GeAsS (space group Pnna), point defect N_{S} by r²SCAN+rVV10 with HSE06 band edges → ZPL of the conduction-band-to-defect transition (initial charge state 0) 1.70 eV, lattice reorganization energy λ (e⁻ capture, initial q = 0) 0.32 eV, average phonon energy for electron capture in charge state 0 34 meV, lower limit on the Huang–Rhys factor for electron capture by a center of charge 0 9.4, classical energy barrier to non-radiative electron capture by the defect in charge state 0 1.45 eV, emission peak energy for radiative electron capture in charge state 0 1.37 eV
double perovskite Ba2MgWO6 (space group Fm-3m), interstitial H by r²SCAN with HSE06 band edges (remark: further charges may be stable) → zero-phonon line for hole capture in charge state 0 3.46 eV, relaxation energy for hole capture in charge state 0 0.95 eV, mean energy of the phonons coupled to hole capture by a centre of charge 0 77 meV, Huang–Rhys factor S (lower bound, hole capture, q = 0) 12.3, classical NMP hole-capture barrier (initial charge state 0) 1.67 eV, luminescence peak if a centre of charge 0 captures a hole radiatively 2.51 eV